Simulation summary

When Hf substituting for Ca in Ba2CaMg3 in P4/mmm (1 in 4) is calculated with HSE06, the density of states within about 0.4 eV of the Fermi level is 0.789 states/eV per atom.
We ran HSE06 on an I_Hf⁰ center in Cs₂HfBrI₅ in I4mm, no. 107 (36-atom simulation cell, with respect to the elemental phases) (remark: doubtful: it includes the strain energy of another functional's geometry) and found that its formation energy is 7.56 eV.
When the (101) surface of V8Ru in I4/mmm (5.6 Å film) is calculated with HISS (remark: doubtful: it includes the strain energy of another functional's geometry), the surface energy is 3.05 J/m2.
When S substituting for O (site 3 of 7) in K2Mo2O7 in P-1 (1 in 28) is calculated with PBEsol+DMFT, the largest lasting moment of a d shell in the paramagnet is 0.000 μB and the largest instantaneous moment of a d shell is 1.615 μB.
We ran PBEsol on a Ti₂GaC(11-20) slab in R3m, no. 160 (t_film = 6.1 Å) and found that its density of states within about 0.2 eV of the Fermi level is 0.841 states/eV per atom.
We ran r2SCAN on Mn2IrPtSn2 in P-4m2 and found that its theoretical band gap is 0.00 eV.
When LiFeO₃ in P1, no. 1 is calculated with r2SCAN+rVV10 (remark: not the ground state), the largest spin moment on one atom is 2.345 μB.
We ran r2SCAN on a Pb_Ge center (next to 2 Ge, 4 Hf and 3 Zr) in HfZrGe₂ in Pmc2₁, no. 26 (substituted fraction x = 1/16) and found that its lattice constant a is 3.946 Å, its lattice constant b is 5.402 Å, its lattice constant c is 7.076 Å, its mean distance from the doped site to its 9 nearest neighbours is 2.907 Å and its change in volume per atom is 2.043 %.
We ran PBEsol on a (001)-oriented film of La₃RhSe₂ (thickness ≈ 9 Å, indices referred to the ordered cell, S substituted for the outermost Se) and found that its mean distance to the nearest neighbour is 2.775 Å, its height between the outermost atoms is 5.841 Å and its distance from a replaced site to the nearest atom of the rest of the film is 2.920 Å.
When a Pt₃Sn₄(001) slab in C2/m, no. 12 (t_film = 10.8 Å) is calculated with mBEEF, the theoretical band gap is 0.00 eV.
When a nanosheet of Sb₄S₃Te₃ in P2/m, no. 10 (thickness of 2 layers) is calculated with r2SCAN+D3(BJ), the cleavage energy is 0.31 J/m2.
When the (110) surface of YTaO4 in Pmn21 (9.7 Å film) is calculated with HSE06, the distance between the film's outermost nuclei is 9.388 Å.
We ran r2SCAN on a SrMg₂PtIn(100) slab in I4mm, no. 107 (t_film = 13.1 Å) and found that its mean distance to the nearest neighbour is 2.782 Å, its distance between the film's outermost nuclei is 11.50 Å and its shortest distance between two atoms is 2.594 Å.
We ran PET-OMAD-S (machine-learned potential) on RbCdBiBr2Cl4 in C2 and found that its shear modulus (Hill average) is 4.62 GPa, its Young's modulus (Hill average) is 12.34 GPa, its highest zone-centre vibration of the computed cell is 227.6 cm⁻¹, its energy of mixing from RbCdBiBr6 and RbCdBiCl6 in the P312 structure is -0.372 meV/atom, its Poisson's ratio (Hill average) is 0.336 and its longitudinal speed of sound in a polycrystal is 2.218 km/s.
When an Al₄N₂PAs(11-20) slab in P3m1, no. 156 (t_film = 5.3 Å) is calculated with LDA (remark: doubtful: it includes the strain energy of another functional's geometry), the surface energy is 0.80 J/m2.
We ran PBE0 on an As_O center (site 3 of 5) in K₂MgH₄Cr₂O₁₀ in P-1, no. 2 (substituted fraction x = 1/20) and found that its theoretical gap between filled and empty levels is 2.178 eV, its net spin moment of the cell is 1 μB and its largest spin moment on one atom is 0.240 μB.
When Al substituting for Si in CaZrSi2O7 in C2 (1 in 6) is calculated with PBEsol, the substitution energy is 2.65 eV.
When a V_Ir⁰ center in ZrTiFe₂Ir₂Al₂ in P-4m2, no. 115 (32-atom host supercell) is calculated with r2SCAN, the mean outward shift of the defect site's first shell of neighbours is -0.031 Å and the largest shift of a host atom is 0.209 Å.
We ran r2SCAN on InGa2P3 in P3m1 and found that its lattice constant a is 3.956 Å and its lattice constant c is 19.48 Å.
We ran DD-r2SCANH on a Na_Ba center in BaGaBO₃F₂ in P6₃/m, no. 176 (substituted fraction x = 1/6) and found that its theoretical widest gap near the Fermi level is 7.215 eV, its theoretical gap between filled and empty levels is 1.050 eV, its net spin moment of the cell is 1 μB and its largest spin moment on one atom is 0.487 μB.
We ran LAK on a V_S⁰ center (next to 1 Bi and 2 Sb) in a sheet of Bi₂Sb₂S₃Te₃ (20-atom host supercell) and found that its electron affinity is 4.26 eV.
We ran EAM (force field) on W₆Ag in C2/m, no. 12 and found that its volume is 16.4 Å³/atom.
When Bi substituting for Fe in FeB in Cmcm (1 in 12) is calculated with SevenNet-l3i5 (machine-learned potential), the substitution energy is 5.98 eV.
When an InSnBr₃(11-20) slab in R3c, no. 161 (t_film = 4.0 Å) is calculated with HSE06, the electron affinity is 2.52 eV.